Calculated properties

| compound | symmetry | case | method | in-plane normal stress σ_[100] at σ_max (+ for tension) [GPa] | normal stress along the in-plane direction transverse to [100] at the highest stress (tensile positive, compressive negative) [GPa] | minimum Ta–Al distance at maximum stress among atoms that are neighbors in the unstrained crystal [Å] | max. Ta-Al interatomic distance at max. stress (zero-strain neighbor list) [Å] | minimum Al–Al distance at maximum stress among atoms that are neighbors in the unstrained crystal [Å] | length of the longest original Al–Al bond at the stress maximum [Å] |
|---|---|---|---|---|---|---|---|---|---|
| TaAl₃ | I4/mmm | D022 structure, in biaxial tension in (001), equal strains in the plane, free along its normal | r2SCAN meta-GGA | 23.3 | 23.3 | 2.94 | 3.09 | 2.94 | 3.09 |